Q: What does r2SCAN give for La substituting for Ca in Ca2Pt7GaSi3 (I-4m2) (1 in 4)?
A: The lattice constant a is 4.044 Å, the lattice constant c is 27.64 Å, the mean distance from the doped site to its 14 nearest neighbours is 3.162 Å and the change in volume per atom is 1.353 %.

Q: What does r2SCAN give for Co substituting for Rh (6-fold site) in Yb4Rh7Sb6 (Im-3m) (1 in 14)?
A: The largest spin moment on one atom is 1.660 μB.